clean Cu(111) surface, H2O adsorbed on a full inhibitor layer of isopropanol (bound by iPrOH → C3H7O* + ½ H2; 3.4 per nm²), in-plane cell area 1.48 nm²; r2SCAN+rVV10; d(H_ads–Cu_surf), shortest: 2.52 angstrom; net Bader charge of the adsorbed molecule: -0.06 e